Simulation summary

1. Q³ α-cristobalite SiO₂(101) surface (4.9 SiOH nm⁻²), band of the symmetric Ru-C stretch of CH bonded to two C and Ru (mixed with the skeletal bend at Ru bonded to seven C and O; one mode per cell) at the reacting site before the step O-Ru(C5H5)(CO)2* + H2O → O-Ru(OH)(CO)2* + CpH (earlier: RuCpEt(CO)2 binds at O-H and loses Et as C2H6), 1.6 nm² cell: rev-vdW-DF2 (remark: such values missed their lab check in r2SCAN+rVV10; less sure, as it couples to atoms that were held) harmonic frequency 304 cm^-1